DFT results

Crystal  Space group  System  Method  Remark  Formation energy [eV per atom]  lab value
rhombohedral EuGe2P2  R-3m  -  BEEF-vdW  doubtful: it includes the strain energy of another functional's geometry  -0.5  -
monoclinic Cu2In5  C2/m  -  PBEsol  -  0.1  -
orthorhombic Rb3TaSe3Te  Cmc21  -  PBEsol  -  -1.0  -
monoclinic C20H12Br2N4O4  Cc  -  PBEsol+D3  doubtful: it includes the strain energy of another functional's geometry  -0.1  -
monoclinic TaNO2F6  C2/m  -  r²SCAN+D3(BJ)  -  -2.3  -
tetragonal HgMg4O5  I4/mmm  -  HSE06  doubtful: it includes the strain energy of another functional's geometry  -2.2  -
trigonal TeAsI  P3m1  -  PET-MAD-S 1.6+D3(BJ) (machine-learned potential)  -  -0.3  -
orthorhombic SnTe3  Pmmn  -  rev-vdW-DF2  -  -0.1  -
cubic SnSe2  Fd-3m  -  rSCAN  -  -0.4  SnSe2 (P-3m1): formation enthalpy -124.7 kJ/mol (298 K)
tetragonal Ti4Pd4Cu4Ga2AlIn  I-42m  -  r2SCAN  -  -0.5  -
hexagonal Hf4InC2As  P-6m2  -  r2SCAN  -  -1.0  -
tetragonal MnGaSn  I4/mmm  FM  optB86b-vdW  doubtful: it includes the strain energy of another functional's geometry  0.0  -
tetragonal LiAgTlAlS4  I-4  -  WC  doubtful: it includes the strain energy of another functional's geometry  -0.8  -
hexagonal YPd2Al3  P6/mmm  -  PET-OMat-S (machine-learned potential)  -  -0.8  -
FePt4Ni4  I4/mmm  -  r2SCAN  doubtful: it includes the strain energy of another functional's geometry  -0.2  -
B3 TiN  -  -  SCAN+rVV10  -  -1.7  TiN (NaCl type, Fm-3m): formation enthalpy -336.6 kJ/mol
La2NiHfO6  R-3  -  PBEsol  not the ground state  -2.9  -
Rb2CaHgF6  Fm-3m  -  PBEsol  -  -2.7  -
tetragonal Sr2Pd3CdBi4  P-4m2  -  r²SCAN+SOC  doubtful: it includes the strain energy of another functional's geometry  -0.5  -
Ni2In-type Mn2Sn  -  FM  LDA  doubtful: it includes the strain energy of another functional's geometry  0.4  -
tetragonal La2CoIr3B4C2  P42/nnm  -  BEEF-vdW  doubtful: it includes the strain energy of another functional's geometry  -0.5  -
monoclinic HfGeSi2O8  Pm  -  LAK  doubtful: it includes the strain energy of another functional's geometry  -2.8  -
triclinic MoPd3Te2Se6  P1  -  PET-OMAD-S (machine-learned potential)  -  -0.3  -
orthorhombic PtCuPO2  Cmc21  -  MACE-MPA-0 (machine-learned potential)  -  -0.9  -
trigonal Ni5Ag3In4  P3m1  -  r2SCAN  -  0.0  -
trigonal PtCu5Co4  P3m1  -  PBEsol  -  0.1  -
trigonal IrNi3Ag6Al2  P3m1  -  PET-OMat-S (machine-learned potential)  -  0.1  -
trigonal TiMo3S6Te2  P3m1  -  rMS-RPBEl  doubtful: it includes the strain energy of another functional's geometry  -0.7  -
trigonal Cs3RbLi2BiAs  P3m1  -  r²SCAN+D3(BJ)  doubtful: it includes the strain energy of another functional's geometry  -0.5  -
rhombohedral Fe3Si2  R-3m  -  SevenNet-l3i5 (machine-learned potential)  -  -0.4  -
Ga7N2P5  I-4m2  -  r2SCAN  -  -0.4  -
orthorhombic CdSr2IrO5  Immm  -  PBEsol  -  -1.7  -